Calculated properties

Formula & Space group & System & Functional & Remark & Result \\
\hline
pristine platinum (111) substrate & - & O atom (in C5MoO5; bonded to C; O-C 1.13 Å) of reacted Mo(CO)6 (split into C5MoO5 (on Pt) and CO (on Pt)), coverage 0.94 × 10¹⁴ cm⁻² & r2SCAN on r2SCAN+rVV10 geometries & other products may be lower & Bader charge of O (ground state) -1.08 e \\
α-cristobalite SiO2(101) with 2.4 OSiMe3 and 2.4 OH per nm² & - & O atom (in C5H5F3O2; bonded to C, and to Si of the surface; accepting an H bond from O) of reacted trifluoroacetylacetone (enol) (turned into C6H8F3O2 (with CH3 from the slab, on Si)), coverage 0.61 per nm² & r2SCAN on r2SCAN+rVV10 geometries & one of several forms of this termination; other products may be lower & Bader charge of O (ground state) -1.38 e; Bader charge of O (with the core hole, counting its charge) -0.79 e; adsorbate's gain of Bader electrons with the core hole (which overstates the charge transfer) 0.29 \\
m-hafnia & - & indium–carbon defect pair (In$_{\mathrm{Hf}}$–C$_{\mathrm{O}}$), +3 charge state, on the oxygen site with 3 hafnium neighbors between 2.04 and 2.14 Å & r2SCAN meta-GGA & - & Bader charge of O (one atom 3.7 Å from the defect's centre) -1.30 e; Bader charge of Hf (one atom 3.9 Å from the defect's centre) 2.64 e; Bader charge of O (one atom 5.4 Å from the defect's centre) -1.32 e \\
TiN(001)–amorphous Ta$_{2}$O$_{5}$–TiN(001) junction with O added at an areal density of 5.2 nm⁻² & - & O atom (bonded to 1 H at 0.97 Å, 1 Ti at 2.06 Å and 1 Ta at 2.13 Å; bonded to the added H; 2.0 Å into the amorphous Ta2O5 from the electrode's outer plane) at interstitial H (2.4 Å into the amorphous Ta2O5 from the electrode's outer plane) in a stack & r2SCAN meta-GGA & one small model of the interface & Bader charge of O (ground state) -1.25 e; gain of electrons on the atom with a core hole (in the bands within about 1 eV of the Fermi level) 0.00 \\
fluorinated wurtzite ZnO(10-10), with 11.9 F per nm² & - & surface O atom (bonded to 3 Zn; 2.7 Å below the adsorbate-free surface's top heavy atom) beside intact adsorbed SiMe2(NMe2)2, coverage 0.75 per nm² & r2SCAN on r2SCAN+rVV10 geometries & the surface is metastable, as it has a lower form; a bond of the surface opens & Bader charge of O (ground state) -1.25 e; Bader charge of O (with the core hole, counting its charge) -0.77 e \\
Si(100)-(2×1), with one NH2 and one H on each dimer, and every NH2 on the same side of the row & - & O atom (bonded to 2 Si of the surface; O-surface Si 1.65 to 1.67 Å) of reacted RuO4 (split into ORu (on Si) and 3 × O (on Si)), coverage 0.85 per nm² & r2SCAN on r2SCAN+rVV10 geometries & other products may be lower & Bader charge of O (ground state) -1.64 e; Bader charge of O (with the core hole, counting its charge) -0.98 e; adsorbate's gain of Bader electrons with the core hole (which overstates the charge transfer) 0.39 \\
ZrSiO4 & I41/amd & P on Si's site next to a vacancy of Zr, charge -3, atom: O with 1 P at 1.50 Å and 1 Zr at 2.10 Å, 1.5 Å from the defect & r2SCAN meta-GGA & - & Bader charge of O (ground state) -1.47 e; change in the Bader charge of O (from the perfect crystal) 0.01 e \\
cubic yttria & - & oxygen–aluminum defect pair (O$_{\mathrm{i}}$–Al$_{\mathrm{Y}}$), +2 charge state, on the yttrium site with 6 oxygen neighbors between 2.25 and 2.33 Å & r2SCAN meta-GGA & - & Bader charge of O (one atom 1.0 Å from the defect's centre) -0.29 e; Bader charge of O (mean over 2 atoms 2.0 Å from the defect's centre) -0.71 e; Bader charge of O (one atom 2.1 Å from the defect's centre) -1.51 e; Bader charge of O (mean over 3 atoms 2.3 Å from the defect's centre) -1.55 e; Bader charge of Y (mean over 2 atoms 3.5 Å from the defect's centre) 2.21 e; Bader charge of Y (mean over 2 atoms 3.6 Å from the defect's centre) 2.20 e \\
metal-insulator-metal stack of monoclinic (010) HfO$_{2}$ with (001) TiN electrodes & - & O atom (bonded to 4 Hf at 2.09 to 2.48 Å; 2.5 Å from the defect's centre; 4.2 Å into the monoclinic HfO2(010) from the electrode's outer plane) at an O vacancy (4.4 Å into the monoclinic HfO2(010) from the electrode's outer plane) in a stack & r2SCAN meta-GGA & one small model of the interface; the stack has a lower, rebuilt form & Bader charge of O (ground state) -1.40 e; gain of electrons on the atom with a core hole (in the bands within about 1 eV of the Fermi level) 0.00 \\
hydroxylated h-La$_{2}$O$_{3}$(0001) with 10.0 OH nm⁻² & - & O atom (in C4H13N2OTi; bonded to H and Ti; accepting an H bond from O) of the adsorbed product of the step O-Ti(NMe2)3* + H2O → O-Ti(NMe2)2(OH)* + HNMe2 (earlier: Ti(NMe2)4 binds at O-H and loses NMe2 as HNMe2), coverage 0.83 × 10¹⁴ cm⁻² & r2SCAN on r2SCAN+rVV10 geometries & one of several forms of this termination; the surface is metastable, as it has a lower form; the product may have lower forms; a little less sure, as it converged slowly & Bader charge of O (with the core hole, counting its charge) -0.79 e; adsorbate's gain of Bader electrons with the core hole (which overstates the charge transfer) 0.18 \\
bare amorphous Al2O3 & - & surface O atom (bonded to 2 Al, and to Si of the adsorbate; 0.2 Å above the adsorbate-free surface's top heavy atom) beside reacted SiMe3(NMe2) (split into C4H12NSi (on Al and O) and CH3 (on Al)), coverage 0.90 per nm² & r2SCAN on r2SCAN+rVV10 geometries & one small patch, and a learned potential made the glass; other products may be lower & Bader charge of O (ground state) -1.66 e; Bader charge of O (with the core hole, counting its charge) -0.95 e \\
monoclinic ZrO2 & P21/c & Al on Zr's site next to Ge on Zr's site, charge -3 & r2SCAN meta-GGA & - & Bader charge of O (one atom 3.0 Å from the defect's centre, the higher in value of 2 sorts there) -1.31 e; Bader charge of O (one atom 3.1 Å from the defect's centre) -1.31 e; Bader charge of O (one atom 3.2 Å from the defect's centre) -1.30 e; Bader charge of O (one atom 3.3 Å from the defect's centre, the lower in value of 2 sorts there) -1.44 e; Bader charge of O (one atom 3.3 Å from the defect's centre, the higher in value of 2 sorts there) -1.31 e; Bader charge of O (one atom 3.8 Å from the defect's centre) -1.42 e \\
rutile GeO2 & P42/mnm & Sc on Ge's site, charge -1, atom: O with 2 Ge at 1.84 Å and 1 Sc at 2.03 Å, 2.0 Å from the defect & r2SCAN meta-GGA & - & Bader charge of O (ground state) -1.32 e; change in the Bader charge of O (from the perfect crystal) -0.03 e \\
clean (101) face of TiO$_{2}$ in the anatase structure & - & surface O atom (bonded to 2 Ti, and to Si of the adsorbate; 0.1 Å above the adsorbate-free surface's top heavy atom) beside reacted SiF4 (split into F3Si (on O and Ti) and F (on Ti)), coverage 0.86 × 10¹⁴ cm⁻² & r2SCAN on r2SCAN+rVV10 geometries & other products may be lower & Bader charge of O (ground state) -1.46 e; Bader charge of O (with the core hole, counting its charge) -0.86 e \\
pristine Cu$_{2}$O(111) & - & O atom (bonded to C, and to 2 Cu of the surface) of intact adsorbed Mo(CO)6, coverage 0.81 × 10¹⁴ cm⁻² & r2SCAN on r2SCAN+rVV10 geometries & another termination may be more stable; the surface is metastable, as it has a lower form; partly dissociated, with a bond stretched by over 18%; includes a rearrangement of the slab; a bond of the surface opens; less sure, as electrons probably drifted into a level that the hole pulls down & Bader charge of O (with the core hole, counting its charge) -0.75 e; adsorbate's gain of Bader electrons with the core hole (which overstates the charge transfer) 0.43 \\
bixbyite indium(III) oxide & Ia-3, cubic & zinc–titanium defect pair (Zn$_{\mathrm{In}}$–Ti$_{\mathrm{In}}$), q = 0, In sites with In–O = 2.18 Å (×6) and In–O = 2.13–2.23 Å (×6), respectively & r2SCAN meta-GGA & - & Bader charge of O (one atom 4.5 Å from the defect's centre) -1.28 e; Bader charge of In (one atom 5.4 Å from the defect's centre) 1.94 e \\